First-principles data

At the LDA level, monoclinic C3 Ge3 Si2 (space group Pm) ((100)-plane biaxial strain: +0.8%) shows a density of states within about 0.2 eV of the Fermi energy of 0.047 states/eV per atom.